First-principles data

When Br6KReTl in P-31c is calculated with r2SCAN+rVV10, the occupation n_3p per K atom is 6.0, the occupied K 3p band centre relative to the VBM is -12.61 eV, the occupation n_6s per Tl atom is 2.0, the occupied Tl 6s band centre relative to the VBM is -3.88 eV, the occupation n_6p per Tl atom is 0.8 and the occupation n_5d per Re atom is 5.1.
We ran r2SCAN+rVV10 shifted to the HSE06 gap on Ca2I6Pb in R-3m and found that its E_onset (direct absorption, α = 1/μm) is 3.61 eV, its calculated absorption onset relative to the band gap is 0.30 eV, its E_onset (direct absorption, α = 10/μm) is 4.05 eV, its coefficient of direct absorption for 589 nm light is 0.00 per μm and its ideal solar cell efficiency η (thickness L = 0.5 μm, direct absorption) is 1.2 %.
We ran DFT (r2SCAN) on MgRh2Sn2 in P4/mbm and found that its occupation n_4d per Rh atom is 8.6, its occupied Rh 4d band centre relative to EF is -2.78 eV, its occupation n_5s per Sn atom is 1.4, its occupied Sn 5s band centre relative to EF is -8.51 eV, its occupation n_5p per Sn atom is 2.8 and its occupied Sn 5p band centre relative to EF is -3.95 eV.
We ran r2SCAN shifted to the HSE06 gap on marcasite-type OsP2 in Pnnm and found that its n (E ∥ a, λ = 589 nm) is 4.47, its refractive index n along [010] at λ = 589 nm is 4.41 and its refractive index n in the crystallographic c direction at λ = 589 nm is 4.01.
When CrB-type SiSr is calculated with DFT (r2SCAN), the ε′(633 nm) is 13 and the Im(ε) at 633 nm is 7.7.
When F4Pt in P2/c is calculated with r2SCAN+rVV10 shifted to the HSE06 gap, the long-wavelength index of refraction is 1.78, the electronic part of the relative permittivity (εel) is 3.17, the refractive index n (λ = 589 nm) is 1.82, the birefringence Δn at long wavelengths is 0.148, the Δn at 589 nm is 0.159 and the Abbe value is 29.
We ran DFT (r2SCAN) on BaH8Mo2 in Cm and found that its reflectivity (450 nm) is 32 %, its reflectivity (550 nm) is 29 %, its reflectivity (633 nm) is 31 % and its reflectivity (650 nm) is 32 %.
We ran r2SCAN+rVV10 on Ca(BC4N4)2·3H2O in P-1 and found that its cell volume per atom is 13.5 A^3/atom.